First-principles data

crystal & symmetry & system & functional & result \\
\hline
LiScBr4 & P2/m & temperature: 300 & Boltzmann equation in PET-MAD, on a structure that the potential relaxed and DFT didn't & average phonon linewidth as a percentage of frequency at room temperature from a BTE calculation with a machine learning potential (MLP) 55.35 % \\
KBa3Ga7Ge16 & P-43n & temperature: 300 & Boltzmann equation in PET-MAD, on a structure that the potential relaxed and DFT didn't & average phonon linewidth as a percentage of frequency at room temperature from a BTE calculation with a machine learning potential (MLP) 8.44 % \\
Mg(VO)2(PO4)2 & P21/c & temperature: 300 & Boltzmann equation in PET-OMat, on a structure that the potential relaxed and DFT didn't & average phonon linewidth as a percentage of frequency at room temperature from a BTE calculation with a machine learning potential (MLP) 1.99 %; fractional contribution of the wave-like channel to κph at room temperature from the BTE using a machine-learning potential (MLP) 14.03 %; four-phonon scattering fraction for heat-carrying phonons at room temperature (BTE, MLIP) 9.4 %; Λ50 at room temperature (phonon BTE, MLIP) 16.1 nm \\
Rb2AgIn3Te6 & C2/c & temperature: 300 & Boltzmann equation in PET-MAD, on a structure that the potential relaxed and DFT didn't & average phonon linewidth as a percentage of frequency at room temperature from a BTE calculation with a machine learning potential (MLP) 9.00 % \\
Cu3VO4 & Pc & temperature: 300 & Boltzmann equation in PET-MAD, on a structure that the potential relaxed and DFT didn't & average phonon linewidth as a percentage of frequency at room temperature from a BTE calculation with a machine learning potential (MLP) 13.01 % \\
Ca2MgC3O9 & C2 & temperature: 300 & Boltzmann equation in PET-MAD, on a structure that the potential relaxed and DFT didn't & average phonon linewidth as a percentage of frequency at room temperature from a BTE calculation with a machine learning potential (MLP) 8.10 % \\
Mg3NiO4 & Pm-3m & temperature: 300 & Boltzmann equation in PET-OMat, on a structure that the potential relaxed and DFT didn't & average phonon linewidth as a percentage of frequency at room temperature from a BTE calculation with a machine learning potential (MLP) 1.20 %; fractional contribution of the wave-like channel to κph at room temperature from the BTE using a machine-learning potential (MLP) 2.00 %; four-phonon scattering fraction for heat-carrying phonons at room temperature (BTE, MLIP) 7.0 %; Λ50 at room temperature (phonon BTE, MLIP) 94.6 nm \\
AlMoO3 & P63/mmc & temperature: 300 & Boltzmann equation in PET-OMat, on a structure that the potential relaxed and DFT didn't & average phonon linewidth as a percentage of frequency at room temperature from a BTE calculation with a machine learning potential (MLP) 0.53 %; fractional contribution of the wave-like channel to κph at room temperature from the BTE using a machine-learning potential (MLP) 0.33 %; four-phonon scattering fraction for heat-carrying phonons at room temperature (BTE, MLIP) 2.3 %; Λ50 at room temperature (phonon BTE, MLIP) 119.4 nm \\
LiAgIn2Se4 & R-3m & temperature: 300 & Boltzmann equation in PET-MAD, on a structure that the potential relaxed and DFT didn't & average phonon linewidth as a percentage of frequency at room temperature from a BTE calculation with a machine learning potential (MLP) 12.38 % \\
Li2NiHfO4 & P2/c & temperature: 300 & Boltzmann equation in PET-OMat, on a structure that the potential relaxed and DFT didn't & average phonon linewidth as a percentage of frequency at room temperature from a BTE calculation with a machine learning potential (MLP) 8.65 % \\
Mg4VO5 & R-3m & temperature: 300 & Boltzmann equation in PET-OMat, on a structure that the potential relaxed and DFT didn't & average phonon linewidth as a percentage of frequency at room temperature from a BTE calculation with a machine learning potential (MLP) 0.96 %; fractional contribution of the wave-like channel to κph at room temperature from the BTE using a machine-learning potential (MLP) 3.22 %; four-phonon scattering fraction for heat-carrying phonons at room temperature (BTE, MLIP) 10.9 %; Λ50 at room temperature (phonon BTE, MLIP) 16.9 nm \\
Ca4La3Bi3Si6O25 & P-6 & temperature: 300 & Boltzmann equation in PET-MAD, on a structure that the potential relaxed and DFT didn't & average phonon linewidth as a percentage of frequency at room temperature from a BTE calculation with a machine learning potential (MLP) 11.84 % \\